[MS-B86bl] TiNb15 (Pm-3m): DOS within ~0.4 eV of EF = 1.453 states/eV per atom
[DFT (PBEsol)] Ba2TiO3H (Immm): DOS within ~0.4 eV of EF = 0.351 states/eV per atom, Voigt–Reuss–Hill shear modulus = 48.41 GPa, polycrystalline Young's modulus (Hill) = 124.8 GPa, highest zone-center phonon frequency of the computed cell = 1545 cm^-1, νH = 0.289, polycrystalline longitudinal sound velocity = 5.232 km s⁻¹
[r2SCAN-L] TaNb2WS8 (Imm2), at the lattice parameters of TaNb2WSe8: DOS within ~0.4 eV of EF = 0.587 states/eV per atom
[DFT (r2SCAN)] Hf3Co2Pt2Si5 (Pmm2): DOS within ~0.4 eV of EF = 0.449 states/eV per atom